Calculated properties

| Compound | Space group | System | Functional | Remark | Result |
|---|---|---|---|---|---|
| O vacancy in amorphous In–Ga–Zn–O with a cation ratio In:Ga:Zn of 1:3:2 | - | - | HISS | a learned potential made the glass; not checked against measurements; in r2SCAN it would probably ionise first at some sites; a larger cell would probably lower r2SCAN's barrier at some sites | standard deviation across sites of the minimum activation energy for a single vacancy jump, in the 0 charge state 0.58 eV |
| CdS | P6_3mc | wurtzite structure, in tension along [0001], other stresses relaxed | PBEsol | not checked against measurements | engineering tensile strain at peak stress 17.5 % |
| missing O atom with N added, near the boundary of amorphous HfO2 on amorphous SiO2 | - | 0.3 Å into the amorphous HfO2 from interface 1 | HISS | one site in one model; a lower structure may be missing; not checked against measurements | binding energy Eb referenced to an isolated N atom, positive for a bound state, with the defect charge unchanged at +2 0.98 eV; energy released on binding a free N atom, with the Fermi level at the valence-band maximum of amorphous HfO2 0.98 eV; N binding energy with EF at midgap of a-HfO2 (free-atom reference, positive = bound) 4.78 eV |
| bare NiSi(010), in the setting Pnma, whose b is the shortest axis | - | N atom (in C8H24N4Ta; bonded to 2 C and Ta; one of 2 alike) of reacted Ta(NMe2)5 (split into C8H24N4Ta (on Ni and Si) and C2H6N (on Ni and Si)), coverage 0.44 per nm² | r²SCAN on r²SCAN+rVV10 geometries | the thin slab distorts; the surface is metastable, as it has a lower form; other products may be lower; a charge-transfer final state, so the main line may lie higher | net Bader charge of the core-ionized nitrogen atom, core-hole charge included -1.18 e; Bader electron gain ΔN of the adsorbate in response to core ionization (overestimates the transferred charge) 0.74 |
| clean (110) surface of In0.5Ga0.5As | - | F atom (bonded to C; one of 6 alike) of intact adsorbed hexafluoroacetylacetone (enol), coverage 0.69 per nm² | HSE06 ΔSCF on r²SCAN+rVV10 geometries | its lab check passed, but had no case like this; the alloy is an ordered stand-in | EB(F 1s) (adsorbate-free surface E_vac = 0, calibrated to one experimental line) 692.60 eV |
| AlN | - | complex of a N-site vacancy and Be at the Al position (V_N–Be_Al), charge +1, spin 1/2, about Cs symmetry, nucleus: Be with 3 N at 1.70 Å, part of the defect, 3.61 Å from the atom with the most spin | PBEsol on HSE06 geometries | - | A_iso(⁹Be) 0.06 MHz; ⁹Be dipolar HFC constant A_dip (A∥ = A_iso + 2A_dip) -0.45 MHz; CQ(⁹Be) 2.02 MHz; atomic spin population (Voronoi partitioning) 0.053 electrons |
| amorphous oxide of In and Ga in the atomic ratio 3:1 | - | O atom (bonded to 1 In and 2 Ga; 2.75 Å from the defect) at interstitial H (charge -1; as H on metal; nearest metals In at 1.8 Å, In at 2.3 Å, Ga at 2.4 Å, Ga at 2.6 Å and Ga at 2.9 Å) | r2SCAN | not checked against measurements; a learned potential made the glass; it may ionize in a larger cell; usually not the lowest form at this charge; without the cell's charged background, about 0.2 eV higher per unit of positive charge; with the core hole its sign may differ | initial-state chemical shift of the O 1s binding energy from its mean in the defect-free film -0.27 eV; initial-state O 1s core-level binding energy shift relative to the same atom in the defect-free structure -0.01 eV |
| amorphous In-Ga oxide (In:Ga = 1:5) | - | O atom (neighbours Ga at 1.81 Å (which has 4 O), In at 2.15 Å (6 O), In at 2.15 Å (6 O)), defect-free, quenched sample 5, 1 eV broadening, energy scale calibrated to ZnO's measured peak | r²SCAN with a full core hole | not checked against measurements; a learned potential made the glass | O K-edge σ_abs at peak 1 of 3 1.26 Mb; maximum cross-section σ_max of O K-edge absorption peak 2 of 3 0.79 Mb; O K-edge absorption cross section at the 3rd of 3 peaks 0.86 Mb |
| gas-phase addition W((CH3)3CN)2(N(CH3)2)2 + SiH2Cl2 → W(SiH2ClNC(CH3)3)((CH3)3CN)(N(CH3)2)2Cl | - | - | PW6B95-D3(BJ)//ωB97X-D3(BJ) | not checked against measurements | activation enthalpy ΔH‡ at 298 K for the singlet pathway from isolated reactants 8.9 kJ/mol |
| vitreous As2Se3 | - | reaction As-As + H2 → As-H + H-As of one molecule with one As-As bond, at one 2.54 Å bond picked for a low transition state, with the attacked As bonded to 2 Se and 1 As, and the leaving As to 2 Se and 1 As at angles of 84° and 99° to the bond | r²SCAN+rVV10 | not checked against measurements; a learned potential made the glass | reactant complex energy with respect to the isolated molecule and the empty glass -0.03 eV |
| oxygen vacancy in amorphous In–W–O (In:W = 14:1) | - | 18 sampled sites that can trap electrons, Fermi level at the conduction band minimum | DD-PBE0 | a learned potential made the glass; not checked against measurements; single trapped electrons weren't searched, and may be lower in hybrids | fraction of sites for which q = +2 is the stable charge state 67 %; fraction of sites for which q = 0 is the stable charge state 33 % |
| reaction 10 Ti(CH3)Cl3(g) + 2 SiHCl3(g) + 4 H2(g) -> TiSi2(s) + 9 TiCl4(g) + 10 CH4(g), per formula unit of TiSi2 | - | - | r²SCAN+rVV10//rev-vdW-DF2 | this method missed its lab check, putting depositions too far uphill | reaction energy without zero-point or thermal corrections -10.81 eV; thermodynamic driving force as ΔG of reaction at 200 °C, each gas at 1 bar -10.40 eV; thermodynamic driving force as ΔG of reaction at 300 °C, each gas at 1 bar -10.50 eV; thermodynamic driving force as ΔG of reaction at 400 °C, each gas at 1 bar -10.56 eV |
| trigonal niobium nitride (Nb2N) | P-31m, #162 | Au at the N position, most stable of the symmetry-inequivalent sites | r2SCAN | - | Bader charge on Au -1.67 e; local magnetic moment on Au 0 Bohr magnetons; defect relaxation volume 23.3 Å³; shortest Au-Nb interatomic distance 2.53 Å; shortest Au-N interatomic distance 3.16 Å |
| silylated α-cristobalite SiO2(101) (OSiMe3 coverage 2.4 nm⁻², OH coverage 2.4 nm⁻²) | - | band of the antisymmetric Si-C stretch of CH3 bonded to Si (mixed with the rock of CH3 bonded to Si; motion of the slab's own bonds; one mode per cell) at the reacting site before the step O-H* + HfCl4 → O-HfCl3* + HCl, 1.6 nm² cell | PBEsol | not checked against measurements; one of several forms of this termination; less sure, as it couples to atoms that were held; rough, from few k-points | IIR per cell (in-plane, x + y) 150 km/mol |
| gas-phase dissociative electron attachment e⁻ + As(OH)(OiPr)2 → As(OH)(OiPr) + OiPr⁻ | - | - | B2GP-PLYP-D3(BJ)//ωB97X-D3(BJ) | not checked against measurements | minimum energy thermochemically required for the reaction at 0 K 1.72 eV |
| Sr/W co-doped tetragonal Hf0.5Zr0.5O2 (P42/nmc) with 6.25% Sr and 6.25% W on the cation sites | - | stress-free, one quasi-random Hf14Zr14Sr2W2O64 cell | r²SCAN+rVV10 | the tetragonal cell is distorted, and is tetragonal only on average | volume per cation 34.19 Å³ |